Calculated properties

| Crystal | Case | Functional | Remark | Isotropic ¹⁷O hyperfine coupling a [MHz] | Axial ¹⁷O hyperfine coupling b (A∥ = a + 2b) [MHz] |
|---|---|---|---|---|---|
| sapphire (alumina) | substitutional Nb impurity at the Al site, charge +1, spin 1/2, about C1 symmetry, nucleus: O with 3 Al at 1.86 to 1.99 Å and 1 Nb at 2.01 Å, 2.01 Å from the atom with the most spin | r²SCAN on HSE06 geometries | in a test radical the isotropic part was over 25% off the all-electron value | -6.21 | -7.28 |